According to r2SCAN+rVV10, the reaction Si2H6(g) → SiH3* + SiH3* (dissociative adsorption; SiH3 goes to the N atom and SiH3 to the Al atom) at two bonded surface atoms (bare Al and bare N) on clean (10-10) surface of AlN (calculated in a cell of 1.23 square nanometers) (remark: not checked against measurements; other bonds change too) has a reaction energy (from the separated reactants to the product) of -2.79 eV.
At the rev-vdW-DF2 level, the reaction Hf(N(CH3)2)2(NH3)(Cp)* → Hf(N(CH3)2)2(NH2)(Cp)* + H* on Hf/N-terminated HfN(100) (remark: this method puts whole depositions too far uphill) shows a reaction energy (each species adsorbed separately) of -1.52 eV.
According to rev-vdW-DF2, CHCHCCHCHCHCCH* + O* -> CHCHCCHCHCHCC* + OH* on Rh (100) (remark: not checked against measurements) has a reaction energy (each species adsorbed separately) of 0.18 eV.
According to rev-vdW-DF2, the dissociation of adsorbed Al(C₂H₅)F into adsorbed Al(C₂H₅) and F on the Al/Ru-terminated RuAl(110) surface (remark: this method puts whole depositions too far uphill) has a reaction energy (each species adsorbed separately) of 0.55 eV.
At the r2SCAN+rVV10 level, the ligand transfer F* + Sn(acac)2 → acac* + SnF(acac), which hands acac to the added Zn atom (originally bonded to 5 F) on ZnF₂(110) + 1 ZnF₂ unit (simulation cell with a 1.65 nm² cross-section parallel to the surface) (remark: not checked against measurements) shows a reaction energy (from the separated reactants to the separated products) of -1.17 eV, a reaction energy (from the separated reactants to the adsorbed products, before desorption) of -1.60 eV and a desorption energy of the gaseous product of 0.43 eV.
According to RPBE//r2SCAN+rVV10, the reaction O-AlMe2* + O3 → O-AlMe(OOOMe)* (oxidant's insertion; following O-H* + AlMe3 → O-AlMe2* + CH4; the grafted Al is bonded to one O and one OH of the surface) on hydroxylated α-cristobalite SiO₂(101) with 4.9 single silanols per nm² (cell cross-section 1.63 nm² parallel to the surface) (remark: not checked against measurements) has a reaction energy (from the separated reactants to the product) of -2.43 eV and a reaction energy (from the separated reactants to the product, at the best site found) of -2.74 eV.
According to r2SCAN+rVV10//rev-vdW-DF2, CH₃OH* decomposition to CH₃O* and H* on the (111) face of iridium carrying 1.9 acetylacetonate groups per square nanometer (1.61 nm² cell, acac: acetylacetonate) (remark: not checked against measurements) has a reaction energy (each species adsorbed separately) of 0.13 eV.
According to r2SCAN+rVV10//rev-vdW-DF2, Si₂H₆* dissociation to SiH₃SiH₂* and H* on C₆H₆-precovered (1.7 nm⁻²), Si-terminated C54-TiSi₂(111) (1.82 nm² of surface per periodic cell) (remark: not checked against measurements; an adsorbed state may be short-lived; it may split as it lands) has a reaction energy (each species adsorbed separately) of -0.30 eV.